When tetragonal Ti5RuFe4 (110) (P4/mmm) (d_slab = 4.2 Å) is calculated with DFT-HSE06, the WF is 4.3 eV. When a (001)-oriented film of LuSn2 (thickness of about 8 Å, with substitution of the outermost Lu by Y) is calculated with r2SCAN+SOC, the WF is 3.8 eV. We ran HISS on trigonal SrCaAu2Ga2 (11-20) (P-3m1) (d_slab = 9.1 Å) and found that its WF is 3.4 eV. We ran DFT-r2SCAN on the (11-20) surface of ScAuGa (P63/mmc) (4.4 Å film) and found that its WF is 4.3 eV. We ran vdW-DF2 on a (001)-oriented film of Mg2Zr2Zn (~10 Å thick, indexed on the ordered crystal's axes, outermost Mg replaced by Hg) and found that its WF is 4.3 eV. We ran DFT-PBEsol on the (110) surface of MgRhNiIn (F-43m) (8.8 Å film) and found that its WF is 4.4 eV. When orthorhombic Fe3Ir (100) (Pmmn) (d_slab = 4.0 Å) is calculated with DFT-PBEsol, the WF is 5.1 eV. When orthorhombic PdCu5 (100) (Cmmm) (d_slab = 5.5 Å) is calculated with DFT-PBEsol, the WF is 4.8 eV. We ran mBEEF on a (110) film of HfPt2Au (about 12 Å thick, with Cu for the outermost Au) and found that its WF is 4.7 eV. We ran DFT-HSE06 on a (001)-oriented film of ZrPdIn2 (~10 Å thick, indexed on the ordered crystal's axes, outermost In replaced by Ga) and found that its WF is 4.2 eV. When a (110)-oriented film of InSb (thickness of about 8 Å, with substitution of the outermost Sb by As) is calculated with DFT-r2SCAN, the WF is 4.9 eV. We ran DFT-r2SCAN on a (100)-oriented film of ZrIn3 (thickness of about 11 Å, with substitution of the outermost In by Mg) and found that its WF is 3.9 eV.